Simulation summary

DFT-LDA predicts that t-ZrO2:Sc (P42/nmc) with 6.25% Sc on the cation sublattice and 1.56% charge-compensating V_O on the O sublattice (lattice-matched to the polar phase's (111) plane under -3% biaxial strain, own minimum-energy orientation, cation disorder from a single Zr30Sc2O63 SQS) (remark: not checked against measurements) has a mean optical permittivity of 5.50.
r2SCAN+rVV10 gives tetragonal (P42/nmc) ZrO2 with Ti on 6.25% of the cation sites (clamped to the polar phase's (111) plane at +1% biaxial strain, in its own lowest orientation, one quasi-random Zr30Ti2O64 cell) (remark: not checked against measurements) a mean optical permittivity of 5.14.
DFT-LDA predicts that scandium and vanadium co-doped ZrO2, monoclinic P21/c polymorph, 6.25% and 6.25% of cation sites respectively (stress-free, Zr28Sc2V2O64 SQS supercell, one configuration) (remark: not checked against measurements) has a mean optical permittivity of 5.64.
r2SCAN+rVV10 gives tetragonal (P42/nmc) Hf0.5Zr0.5O2 with Y on 6.25% of the cation sites, Ce on 3.12% of the cation sites and compensating vacancies on 1.56% of the O sites (stress-free, one quasi-random Zr15Hf14Y2CeO63 cell) (remark: not checked against measurements) a mean optical permittivity of 4.94.
HSE gives tetragonal (P42/nmc) HfO2 with N on 3.12% of the anion sites and F on 3.12% of the anion sites (σ = 0, Hf32O60N2F2 supercell) (remark: not checked against measurements; the tetragonal cell is distorted, and is tetragonal only on average) a mean optical permittivity of 4.44.
DFT-LDA gives t-Hf0.5Zr0.5O2:Al (P42/nmc) with 6.25% Al on the cation sublattice and 1.56% charge-compensating V_O on the O sublattice (lattice-matched to the polar phase's (111) plane under +3% biaxial strain, own minimum-energy orientation, cation disorder from a single Hf15Zr15Al2O63 SQS) (remark: not checked against measurements; the tetragonal cell is distorted, and is tetragonal only on average) a mean optical permittivity of 5.17.
r2SCAN+rVV10 gives Hf0.5Zr0.5O2 with the monoclinic P21/c structure, Er acceptors on 18.8% of the cation sublattice, O-site vacancies (4.69%) providing charge compensation (stress-free, Hf13Zr13Er6O61 SQS supercell, one configuration) (remark: not checked against measurements) a mean optical permittivity of 4.52.
r2SCAN+rVV10 gives Al- and Nb-codoped o-Hf0.5Zr0.5O2 (Pca2₁), Al at 12.5% and Nb at 12.5% of the cation sublattice (stress-free, Hf12Zr12Al4Nb4O64 SQS supercell, one configuration) (remark: not checked against measurements) a mean optical permittivity of 4.88.